DFT results

CH4 adsorbed on Si-terminated Mo3Si(110) by detailed balance with unit sticking on r2SCAN+rVV10//rev-vdW-DF2 (remark: the same calculation in rev-vdW-DF2 missed its lab check on binding energies) → log10(kd/s⁻¹) for desorption at 200 °C 10.9, log10(kd/s⁻¹) for desorption at 300 °C 11.0, log10(kd/s⁻¹) for desorption at 400 °C 11.1
TiCpCl3 adsorbed on Al-terminated Al3Ti(110) by detailed balance with unit sticking on r2SCAN+rVV10//rev-vdW-DF2 (remark: the same calculation in rev-vdW-DF2 missed its lab check on binding energies; may include the slab's own magnetism) → log10(kd/s⁻¹) for desorption at 200 °C 5.5, log10(kd/s⁻¹) for desorption at 300 °C 7.4, log10(kd/s⁻¹) for desorption at 400 °C 8.7
CH3NH2 adsorbate on Ru(10-15) by detailed balance with unit sticking on r2SCAN+rVV10//rev-vdW-DF2 (remark: the same calculation in rev-vdW-DF2 missed its lab check on binding energies) → log10(kd/s⁻¹) for desorption at 200 °C -1.2, log10(kd/s⁻¹) for desorption at 300 °C 1.8, log10(kd/s⁻¹) for desorption at 400 °C 3.8
CH3F adsorbed on the Si-terminated (112) surface of tetragonal WSi2 by detailed balance with unit sticking on r2SCAN+rVV10//rev-vdW-DF2 (remark: the same calculation in rev-vdW-DF2 missed its lab check on binding energies) → log10(kd/s⁻¹) for desorption at 200 °C 12.0, log10(kd/s⁻¹) for desorption at 300 °C 12.2, log10(kd/s⁻¹) for desorption at 400 °C 12.3
MoOBr adsorbate on Mo(111) by detailed balance with unit sticking on optB88-vdW//rev-vdW-DF2 (remark: the same calculation in rev-vdW-DF2 missed its lab check on binding energies) → log10(kd/s⁻¹) for desorption at 200 °C -53.7, log10(kd/s⁻¹) for desorption at 300 °C -41.1, log10(kd/s⁻¹) for desorption at 400 °C -32.2
atomic chlorine adsorbed on CoSi2(110) exposing both Co and Si atoms by detailed balance with unit sticking on RPBE//rev-vdW-DF2 (remark: the same calculation in rev-vdW-DF2 missed its lab check on binding energies) → log10(kd/s⁻¹) for desorption at 200 °C -16.1, log10(kd/s⁻¹) for desorption at 300 °C -10.8, log10(kd/s⁻¹) for desorption at 400 °C -7.1
N2 adspecies on the Si termination of TaSi2(10-12) by detailed balance with unit sticking on r2SCAN+rVV10//rev-vdW-DF2 (remark: the same calculation in rev-vdW-DF2 missed its lab check on binding energies) → log10(kd/s⁻¹) for desorption at 200 °C 11.7, log10(kd/s⁻¹) for desorption at 300 °C 12.3, log10(kd/s⁻¹) for desorption at 400 °C 12.7
Si-terminated hexagonal MoSi2(10-11) with adsorbed HCN by detailed balance with unit sticking on RPBE//rev-vdW-DF2 (remark: the same calculation in rev-vdW-DF2 missed its lab check on binding energies) → log10(kd/s⁻¹) for desorption at 200 °C 6.0, log10(kd/s⁻¹) for desorption at 300 °C 8.0, log10(kd/s⁻¹) for desorption at 400 °C 9.4
Hacac* on Ir(211), Hacac: acetylacetone (enol) by detailed balance with unit sticking on rev-vdW-DF2 (remark: this method missed its lab check on binding energies) → log10(kd/s⁻¹) for desorption at 200 °C -4.8, log10(kd/s⁻¹) for desorption at 300 °C -0.7, log10(kd/s⁻¹) for desorption at 400 °C 2.2
C2H2 adsorbed on Rh(111) by detailed balance with unit sticking on RPBE//rev-vdW-DF2 (remark: the same calculation in rev-vdW-DF2 missed its lab check on binding energies) → log10(kd/s⁻¹) for desorption at 200 °C -5.0, log10(kd/s⁻¹) for desorption at 300 °C -1.2, log10(kd/s⁻¹) for desorption at 400 °C 1.5
SiFI3 adsorbed on Si-terminated C54-TiSi2(111) by detailed balance with unit sticking on optB88-vdW//rev-vdW-DF2 (remark: the same calculation in rev-vdW-DF2 missed its lab check on binding energies) → log10(kd/s⁻¹) for desorption at 200 °C 9.9, log10(kd/s⁻¹) for desorption at 300 °C 11.1, log10(kd/s⁻¹) for desorption at 400 °C 11.9
CH3C(CH2)NC(CH3)NC(CH3)CH3 on Ni-terminated δ-Ni2Si(100), indexed with b < a < c by detailed balance with unit sticking on optB88-vdW//rev-vdW-DF2 (remark: the same calculation in rev-vdW-DF2 missed its lab check on binding energies) → log10(kd/s⁻¹) for desorption at 200 °C -8.6, log10(kd/s⁻¹) for desorption at 300 °C -3.4, log10(kd/s⁻¹) for desorption at 400 °C 0.2
TaCl4 on N-terminated ε-TaN(10-11) by detailed balance with unit sticking on optB88-vdW//rev-vdW-DF2 (remark: the same calculation in rev-vdW-DF2 missed its lab check on binding energies) → log10(kd/s⁻¹) for desorption at 200 °C -35.6, log10(kd/s⁻¹) for desorption at 300 °C -26.2, log10(kd/s⁻¹) for desorption at 400 °C -19.7
WBr4 adsorbate on W(110) by detailed balance with unit sticking on r2SCAN+rVV10//rev-vdW-DF2 (remark: the same calculation in rev-vdW-DF2 missed its lab check on binding energies; some starts fell apart, so it may be short-lived) → log10(kd/s⁻¹) for desorption at 200 °C -46.4, log10(kd/s⁻¹) for desorption at 300 °C -35.1, log10(kd/s⁻¹) for desorption at 400 °C -27.2
CH3C(O)NCH2 adsorbed on Cu(111) by detailed balance with unit sticking on rev-vdW-DF2 (remark: this method missed its lab check on binding energies) → log10(kd/s⁻¹) for desorption at 200 °C 5.3, log10(kd/s⁻¹) for desorption at 300 °C 7.6, log10(kd/s⁻¹) for desorption at 400 °C 9.2
cyclo[CH(SiI3)CHCHCHCH] adsorbed on Ni/Si-terminated NiSi(010) (axes b < a < c) by detailed balance with unit sticking on r2SCAN+rVV10//rev-vdW-DF2 (remark: the same calculation in rev-vdW-DF2 missed its lab check on binding energies) → log10(kd/s⁻¹) for desorption at 200 °C -11.0, log10(kd/s⁻¹) for desorption at 300 °C -5.5, log10(kd/s⁻¹) for desorption at 400 °C -1.7
CH3CH(CH3)CH3(ads) on NiAl(110) with Al/Ni termination by detailed balance with unit sticking on optB88-vdW//rev-vdW-DF2 (remark: the same calculation in rev-vdW-DF2 missed its lab check on binding energies) → log10(kd/s⁻¹) for desorption at 200 °C 10.8, log10(kd/s⁻¹) for desorption at 300 °C 11.5, log10(kd/s⁻¹) for desorption at 400 °C 12.0
CH3CH2CH3 on the Si-terminated PtSi(011) surface (axes b < a < c) by detailed balance with unit sticking on rev-vdW-DF2 (remark: this method missed its lab check on binding energies) → log10(kd/s⁻¹) for desorption at 200 °C 12.1, log10(kd/s⁻¹) for desorption at 300 °C 12.5, log10(kd/s⁻¹) for desorption at 400 °C 12.7
CH3CH2CH2CH3(ads) on IrAl(110) with Al/Ir termination by detailed balance with unit sticking on rev-vdW-DF2 (remark: this method missed its lab check on binding energies) → log10(kd/s⁻¹) for desorption at 200 °C 11.4, log10(kd/s⁻¹) for desorption at 300 °C 12.1, log10(kd/s⁻¹) for desorption at 400 °C 12.5
Al(CH3CH(CH2)CH3)F2 adsorbed on Al-terminated RuAl(100) by detailed balance with unit sticking on rev-vdW-DF2 (remark: this method missed its lab check on binding energies) → log10(kd/s⁻¹) for desorption at 200 °C -8.5, log10(kd/s⁻¹) for desorption at 300 °C -3.9, log10(kd/s⁻¹) for desorption at 400 °C -0.6
HMe-amd adsorbed on Al-terminated θ-CuAl2(001), HMe-amd: N,N'-dimethylacetamidine by detailed balance with unit sticking on rev-vdW-DF2 (remark: this method missed its lab check on binding energies) → log10(kd/s⁻¹) for desorption at 200 °C -1.8, log10(kd/s⁻¹) for desorption at 300 °C 2.0, log10(kd/s⁻¹) for desorption at 400 °C 4.6
SiF2 adspecies on the Si termination of NbSi2(10-12) by detailed balance with unit sticking on rev-vdW-DF2 (remark: this method missed its lab check on binding energies) → log10(kd/s⁻¹) for desorption at 200 °C -1.8, log10(kd/s⁻¹) for desorption at 300 °C 1.3, log10(kd/s⁻¹) for desorption at 400 °C 3.4
Ni(CO)4 adspecies on the Si termination of NiSi2(111) by detailed balance with unit sticking on rev-vdW-DF2 (remark: this method missed its lab check on binding energies) → log10(kd/s⁻¹) for desorption at 200 °C 12.7, log10(kd/s⁻¹) for desorption at 300 °C 13.2, log10(kd/s⁻¹) for desorption at 400 °C 13.5
RhF5(ads) on RhAl(110) with Al/Rh termination by detailed balance with unit sticking on r2SCAN+rVV10//rev-vdW-DF2 (remark: the same calculation in rev-vdW-DF2 missed its lab check on binding energies) → log10(kd/s⁻¹) for desorption at 200 °C -66.5, log10(kd/s⁻¹) for desorption at 300 °C -52.0, log10(kd/s⁻¹) for desorption at 400 °C -41.9